Calculated properties

| formula | symmetry | system | theory | remark | result |
|---|---|---|---|---|---|
| gallium nitride | - | V_Ga-H_i complex, charge +1, spin 3/2, about Cs symmetry, nucleus: Ga with 4 N at 1.93 to 1.95 Å, 1.94 Å from the atom with the most spin, mean of 2 alike | PBEsol on HSE06 geometries | a state with opposed spins is lower; the ground state is unsure | e²qQ/h for ⁶⁹Ga 10.7 MHz; spin density integrated over the atom's Voronoi cell -0.001 electrons |
| substitutional Mo on the Zr site in freestanding 1T-ZrS2 monolayer | - | - | dielectric-dependent range-separated hybrid r²SCAN | - | highest thermodynamically stable charge state 2 e; lowest thermodynamically stable charge state -1 e |
| a-In-Zn-O (cation ratio In:Zn = 5:1) | - | O atom (bonded to 3 In; 2.79 Å from the defect) at an O vacancy holding two H (charge +2; as one H on metal and a hydroxyl; the missing O was bonded to 3 In; nearest metals In at 2.1 Å, In at 2.1 Å, In at 2.3 Å, In at 3.4 Å and In at 3.6 Å) | r²SCAN | such values missed their lab check; a learned potential made the glass; includes a lasting rearrangement of the glass | NQCC C_Q for ¹⁷O 5.51 MHz; ηQ 0.17 |
| reconstructed fluorinated wurtzite ZnO(10-10) surface bearing F, after adsorption of 3.0 HF molecules per nm² | - | in-plane supercell area: 1.34 nm2 | r²SCAN+rVV10 | a rebuilt layer, which a real surface needn't reach; from a provisional projection | mean H-O ICOHP for added H bonded to 1 O -9.42 eV; mean H-O bond order (ICOBI) for added H bonded to 1 O 0.77 |
| SiHN(C(CH3)(NCH(CH3)2))(CH(CH3)2)/Cu(111) adsorption system | - | - | rev-vdW-DF2 | - | net adsorbate charge (Bader partitioning of the electron density) 0.17 e; ΔWF on adsorption, 1.41 nm² per adsorbate -1.39 eV; largest harmonic frequency of the adsorbed species 3137 cm^-1 |
| the gas-phase dissociative electron attachment e⁻ + Ta(NtBu)Cl → Ta(NtBu)⁻ + Cl | - | - | PBE0-D3(BJ)//ωB97X-D3(BJ) | not checked against measurements | thermochemical threshold Eth(0 K) 4.07 eV |
| monoclinic zirconia | - | C_O-N_O complex, charge +1, on the O site with 3 Zr at 2.05 to 2.16 Å, atom: Zr with 5 O at 2.11 to 2.18 Å, 1 N at 2.15 Å and 1 C at 2.34 Å, 2.2 Å from the defect | r²SCAN ΔSCF | such values missed their lab check, which had only other elements | Zr 3d BE shift due to initial-state effects, relative to the perfect lattice -0.24 eV |
| bulk AlF3 | R-3c | etch reaction AlF3(s) + 2 CH4(g) → AlF(CH3)2(g) + 2 HF(g) | r²SCAN+rVV10 | - | overall reaction energy, normalized per atom removed 7.23 eV |
| isolated neutral As–Sn atom pair | - | screened-to-unscreened ratio of the internuclear potential, for the lowest state found | scalar-relativistic r²SCAN | not checked against measurements | Coulomb screening function at an internuclear distance of 0.7 Å 0.0236; Coulomb screening function at an internuclear distance of 0.8 Å 0.0165; Coulomb screening function at an internuclear distance of 0.9 Å 0.0113; Coulomb screening function at an internuclear distance of 1 Å 0.00772; Coulomb screening function at an internuclear distance of 1.1 Å 0.00532; Coulomb screening function at an internuclear distance of 1.2 Å 0.00370 |
| heavily Bi-doped 4H-SiC (P6_3mc) with 2.08% substitution on the Si sublattice (1.0×10²¹ cm⁻³) | - | periodic supercell, dopant charge state q = 0, k site next to 4 C, undoped r2SCAN cell parameters, site point group 3m, SOC not included | TASK on r²SCAN geometries | not checked against measurements; another form is close in energy, and other methods may prefer it | mean energy of the minority-spin Bi s level in the conduction band (above the valence band edge) 2.90 eV; bottom of the minority-spin Bi s level in the conduction band (above the valence band edge) 2.39 eV; top of the minority-spin Bi s level in the conduction band (above the valence band edge) 3.12 eV; filling of the minority-spin Bi s level in the conduction band 35 %; share on Bi of the minority-spin Bi s level in the conduction band 31 % |
| oxygen-vacancy–sulfur complex near the interface of an amorphous Al2O3 film on amorphous InGaZnO4 | - | 1.5 Å deep in a-InGaZnO4, measured from interface 1 | HSE06 | one site in one model | total spin moment in charge state +1 1 μ_B; shortest bond length of the S atom, to Ga, charge state +1 2.255 Å; q_IAO(S), charge state +1 -0.17 e; highest Hirshfeld atomic spin density, on O, q = +1 0.44 μ_B |
| monoclinic IGZO | P2/m, no. 10 | N_O-V_In complex, row-type Ga/Zn arrangement, net charge: +2, defect symmetry: C1 | RPBE at r²SCAN's lattice | - | interatomic distance d_N–O from the defect N, averaged over 2 adjacent O atoms 1.279 Å |